- CeEr3S6 [P21/m], at 300 K: r2SCAN third- to second-order force ratio F_3/F_2 in percent at classical thermal displacements 17, 4ph percentage of the scattering rate of heat-carrying modes 4, percentage of κ_lat carried by phonon coherences 6
- Mg6MnO8 [Fm-3m, #225], 300 K: r2SCAN+U third- to second-order force ratio F_3/F_2 in percent at classical thermal displacements 13, 4ph percentage of the scattering rate of heat-carrying modes 4, percentage of κ_lat carried by phonon coherences 4
- TaW [Fd-3m, #227], 300 K: r2SCAN third- to second-order force ratio F_3/F_2 in percent at classical thermal displacements 8, 4ph percentage of the scattering rate of heat-carrying modes 10, percentage of κ_lat carried by phonon coherences 0.00
- FrNiAlF6 [Imma, #74], 600 K: r2SCAN+U third- to second-order force ratio F_3/F_2 in percent at classical thermal displacements 27, 4ph percentage of the scattering rate of heat-carrying modes 23, percentage of κ_lat carried by phonon coherences 39
- Ca2Sn3O8 [P63mc], at 300 K: r2SCAN third- to second-order force ratio F_3/F_2 in percent at classical thermal displacements 15, 4ph percentage of the scattering rate of heat-carrying modes 4, percentage of κ_lat carried by phonon coherences 6
- CoGaTeO6 [P4_2nm, #102], 300 K: r2SCAN+U third- to second-order force ratio F_3/F_2 in percent at classical thermal displacements 12, 4ph percentage of the scattering rate of heat-carrying modes 3, percentage of κ_lat carried by phonon coherences 1
- Sr4NiO6 [R-3c, #167], 300 K: r2SCAN+U third- to second-order force ratio F_3/F_2 in percent at classical thermal displacements 15, 4ph percentage of the scattering rate of heat-carrying modes 4, percentage of κ_lat carried by phonon coherences 9
- half-Heusler ScAuSn [F-43m], at 300 K: r2SCAN third- to second-order force ratio F_3/F_2 in percent at classical thermal displacements 17, 4ph percentage of the scattering rate of heat-carrying modes 5, percentage of κ_lat carried by phonon coherences 1
- MgZrO3 [R-3, #148], 600 K: r2SCAN third- to second-order force ratio F_3/F_2 in percent at classical thermal displacements 20, 4ph percentage of the scattering rate of heat-carrying modes 9, percentage of κ_lat carried by phonon coherences 15
- CrOSe [C2/m, #12], 600 K: r2SCAN third- to second-order force ratio F_3/F_2 in percent at classical thermal displacements 24, 4ph percentage of the scattering rate of heat-carrying modes 8, percentage of κ_lat carried by phonon coherences 2
- NiTiTeO6 [P-31c], at 600 K: r2SCAN+U third- to second-order force ratio F_3/F_2 in percent at classical thermal displacements 18, 4ph percentage of the scattering rate of heat-carrying modes 10, percentage of κ_lat carried by phonon coherences 14
- MgZnTe2 [R3m, #160], 300 K: r2SCAN+rVV10 third- to second-order force ratio F_3/F_2 in percent at classical thermal displacements 22, 4ph percentage of the scattering rate of heat-carrying modes 18, percentage of κ_lat carried by phonon coherences 1
- MnZrSe3 [C2/m], at 300 K: r2SCAN third- to second-order force ratio F_3/F_2 in percent at classical thermal displacements 22, 4ph percentage of the scattering rate of heat-carrying modes 14, percentage of κ_lat carried by phonon coherences 20
- BaGeTeO6 [P-31c, #163], 300 K: r2SCAN third- to second-order force ratio F_3/F_2 in percent at classical thermal displacements 12, 4ph percentage of the scattering rate of heat-carrying modes 5, percentage of κ_lat carried by phonon coherences 3
- hexagonal perovskite RbNiCl3, 300 K: r2SCAN+U third- to second-order force ratio F_3/F_2 in percent at classical thermal displacements 25, 4ph percentage of the scattering rate of heat-carrying modes 30, percentage of κ_lat carried by phonon coherences 13
- Co2InSnO6 [R3, #146], 300 K: r2SCAN+U third- to second-order force ratio F_3/F_2 in percent at classical thermal displacements 15, 4ph percentage of the scattering rate of heat-carrying modes 4, percentage of κ_lat carried by phonon coherences 1
- Na5TaO5 [C2/c], at 600 K: r2SCAN third- to second-order force ratio F_3/F_2 in percent at classical thermal displacements 27, 4ph percentage of the scattering rate of heat-carrying modes 13, percentage of κ_lat carried by phonon coherences 33
- Zn2P2S7 [C2, #5], 300 K: r2SCAN third- to second-order force ratio F_3/F_2 in percent at classical thermal displacements 16, 4ph percentage of the scattering rate of heat-carrying modes 10, percentage of κ_lat carried by phonon coherences 2
- K2LaBiTe4 [P2/m, #10], 300 K: r2SCAN+rVV10 third- to second-order force ratio F_3/F_2 in percent at classical thermal displacements 23, 4ph percentage of the scattering rate of heat-carrying modes 11, percentage of κ_lat carried by phonon coherences 10
- BaCa2V2O8 [R-3, #148], 600 K: r2SCAN third- to second-order force ratio F_3/F_2 in percent at classical thermal displacements 21, 4ph percentage of the scattering rate of heat-carrying modes 22, percentage of κ_lat carried by phonon coherences 40
- RbH3P2O6 [P-1, #2], 300 K: r2SCAN third- to second-order force ratio F_3/F_2 in percent at classical thermal displacements 15, 4ph percentage of the scattering rate of heat-carrying modes 30, percentage of κ_lat carried by phonon coherences 57
- KAuO [I4/mmm], at 300 K: r2SCAN third- to second-order force ratio F_3/F_2 in percent at classical thermal displacements 22, 4ph percentage of the scattering rate of heat-carrying modes 9, percentage of κ_lat carried by phonon coherences 6
- Sr5Sn2P6 [Pbam, #55], 600 K: r2SCAN+rVV10 third- to second-order force ratio F_3/F_2 in percent at classical thermal displacements 27, 4ph percentage of the scattering rate of heat-carrying modes 11, percentage of κ_lat carried by phonon coherences 13
- Ca2Ge [Pnma, #62], 600 K: r2SCAN third- to second-order force ratio F_3/F_2 in percent at classical thermal displacements 25, 4ph percentage of the scattering rate of heat-carrying modes 15, percentage of κ_lat carried by phonon coherences 26